Within LAK on r²SCAN geometries, an In atom (bonded to 6 O; 2.59 Å from the defect) at an O vacancy holding two H (charge +2; as one H on metal and a hydroxyl; the missing O was bonded to 2 Ga and 2 Zn; nearest metals Ga at 1.8 Å, Ga at 1.9 Å, Zn at 2.6 Å, Zn at 3.4 Å and Zn at 3.6 Å) in amorphous InGaZnO4 of low density (5.24 g/cm³) (remark: such values missed their lab check, which had only other elements; a learned potential made the glass; includes a lasting rearrangement of the glass; the sign means little, as η is near 1) is found to have a quadrupole coupling C_Q of ¹¹⁵In of 139 MHz. gaseous TeOCl2 (name: dichlorooxotellurium) was studied in CCSD(T)//ωB97X-D3(BJ) (remark: not checked against measurements), where its vertical ionization energy equals 10.74 eV, its adiabatic ionization energy equals 10.41 eV, its vertical electron affinity equals 0.88 eV and its anion vertical detachment energy equals 3.96 eV. The band of the skeletal bend at CH bonded to two C (mixed with the C-C stretch of CH bonded to two C; skeletal bend at C bonded to two C and Si; the highest in wavenumber of 3 such; one mode per cell) at the reacting site after the step O-H* + SiPh(OMe)3 → O-SiPh(OMe)2* + MeOH on amorphous SiO2 slab bearing 4.1 OH per square nanometer of surface (1.5 nm² cell) was studied in rev-vdW-DF2 (remark: not checked against measurements; one small patch, and a learned potential made the glass; the product may have lower forms), where its infrared intensity (per cell, field normal to the surface) equals 14 km/mol. Within a collision-limit estimate on r²SCAN-D4//PBE0-D3(BJ), the gas-phase reaction InCl2(NEt2) → InCl2 + NEt2 (remark: not checked against measurements) is found to have a log10 of an upper bound on the high-pressure rate constant in s⁻¹ (200 °C) of -3.2, a log10 of an upper bound on the high-pressure rate constant in s⁻¹ (300 °C) of 0.8 and a log10 of an upper bound on the high-pressure rate constant in s⁻¹ (400 °C) of 3.5. thermal ALD of Ru on Ru(0001) from Ru(EtCp)2, then H2O (doses: 10 Pa for 2 s then 100 Pa for 10 s, with 5 s purges) was studied in a mean-field microkinetic model on rev-vdW-DF2 (worse than guessing on published processes) (remark: this model missed its lab check; the model has no sink for the precursor's carbon, so any that stays limits growth; self-limited growth, with solid C favoured), where its net Ru growth per cycle (300 °C) equals 0.90 atoms/nm². the S + Au system (two neutral atoms in free space) (lowest electronic state found, head-on collision, by centre-of-mass energy) was studied in scalar-relativistic Hartree-Fock (remark: not checked against measurements), where its distance of closest approach (at 1000 eV) equals 0.599 Å and its distance of closest approach (at 3000 eV) equals 0.4207 Å. Within BEEF-vdW on rescaled rev-vdW-DF2 geometries, W in place of one Si atom 0.4 Å below the Si-terminated NbSi2(10-12) surface (remark: the same calculation in rev-vdW-DF2 missed its lab check on pure metals) is found to have a substitution energy (W taken from solid W, Si returned to solid Si) of 2.69 eV and a segregation energy (from the like site 4.1 Å deep, negative if this site is favored) of 0.28 eV. An O atom (bonded to 1 In, 2 Ga and 1 Zn at 1.90 to 2.19 Å) in amorphous InGaZnO_x (In/Ga/Zn molar ratio 2/2/1) (defect-free, quenched sample 2) was studied in LAK on r²SCAN geometries (remark: such values missed their lab check; a learned potential made the glass), where its quadrupole coupling C_Q of ¹⁷O equals -3.39 MHz. the reaction Si(CH3)2(CHCH2)* → Si(CH3)(CHCH2)* + CH3* on Al-terminated θ-CuAl2(001) was studied in r²SCAN+rVV10//rev-vdW-DF2 (remark: the same calculation in rev-vdW-DF2 missed its lab check), where its activation barrier from the adsorbed reactant equals 1.24 eV. Within one-shot HSE06 on r²SCAN+rVV10 orbitals and geometries, an isolated slab of 8 cation layers cleaved from bulk α-Al2O3 (corundum, R-3c) along the (0001) plane (indexed on a 4.8 × 4.8 × 13.0 Å cell, with 1 × (O replaced by NH) on each face per 20 Å² cell) (remark: not checked against measurements; sensitive to the arrangement of H; the k-mesh can miss a band edge) is found to have an ionisation energy (mean of both faces) of 6.09 eV, an electron affinity (mean of both faces) of 0.88 eV and a computed band gap (counting any surface states) of 5.2 eV. fluorite PtAl2(110) with one adsorbed C atom per cell (148 Å² surface cell) was studied in PBEsol + Boltzmann transport (remark: the same calculation in r2SCAN missed its lab check on pure metals), where its diffuseness 1 - p of electron scattering (share of drift momentum lost, 0 if specular) equals 0.640, its added resistivity times thickness per surface of a thick film (averaged over current directions) equals 9.28 μΩ cm nm, its added resistivity times thickness per surface of a thick film (current along [1-10]) equals 9.04 μΩ cm nm, its added resistivity times thickness per surface of a thick film (current along [001]) equals 9.51 μΩ cm nm, its diffuse-scattering cross-section per defect equals 41.8 Å² and its rise in resistivity times thickness over the clean surface's, scaled to one defect per nm² equals 6.06 μΩ cm nm. The reaction Hf-O + H2O → Hf-OH + H-O of one molecule with one Hf-O bond in a-Hf2Si2O5N2 (at one 2.11 Å bond picked as typical, with the attacked Hf bonded to 4 O and 2 N, and the leaving O to 1 Si and 2 Hf at angles of 97° and 100° to the bond) was studied in PBE0-D3(BJ) on r²SCAN+rVV10 geometries (remark: barely checked against measurements; a learned potential made the glass; other bonds change too; probably about 0.2 eV too low, to judge by coupled cluster on molecules; the search is unsure in glasses with a metal; includes the molecule's move from another atom, where it may react more easily; the attacked bond doesn't fully break; a higher saddle may lie on the way), where its activation barrier (from the molecule's lowest state beside the bond) equals 1.84 eV. Within transition-state theory on r²SCAN+rVV10, the reaction H* + H* → H2(g) (recombinative desorption; both atoms leave one Si atom) with both atoms from the first of two neighbouring top atoms that aren't dimerised (SiH-H and SiH-H) on H-terminated Si(001)-(2×1) under −3.0% in-plane strain (2.22 nm² cell) (remark: this method missed its lab check on barriers) is found to have a log10 of the rate constant of crossing the barrier in s⁻¹ (400 °C) of -0.6, a log10 of the rate constant of crossing the barrier in s⁻¹ (600 °C) of 3.0, a log10 of the rate constant of crossing the barrier in s⁻¹ (800 °C) of 5.2 and a log10 of the rate constant of crossing the barrier in s⁻¹ (1000 °C) of 6.8. the gas-phase dipolar dissociation e⁻ + Co(CO)(NO)(PF3) → Co(NO)(PF3)⁻ + CO⁺ + e⁻ was studied in r²SCAN-D4//ωB97X-D3(BJ) (remark: not checked against measurements), where its thermochemical threshold energy at 0 K equals 14.29 eV. Within HSE06 on r²SCAN geometries, an interstitial Al atom in low-density a-SiO2 (charge 0, mean over cells) (remark: not checked against measurements; the glass is a bond-switching model) is found to have a barrier to migrate 10 Å from its lowest site of 2.31 eV. Within r²SCAN on r²SCAN+rVV10 geometries, the reaction Si-C + HF → Si-F + H-C of one molecule with one Si-C bond in Si46N32C26H28 model of a-SiCN:H at 21 at% H (at one 1.88 Å bond picked as typical, with the attacked Si bonded to 4 C, and the leaving C to 1 H and 3 Si at angles of 92°, 113° and 137° to the bond) (remark: not checked against measurements; the glass is a bond-switching model; this glass's gap and easiest reactions may be those of defects) is found to have an energy of the molecule beside the bond before it reacts (relative to the free gas and the empty glass) of 0.04 eV.